Simulation summary

Calculations on a neutral N vacancy (site 6 of 8) in Ti3Mo4RuN8 [Cm] (32-atom cell) with HSE06 hybrid DFT yield a density of states within about 0.4 eV of the Fermi energy of 0.236 states/eV per atom.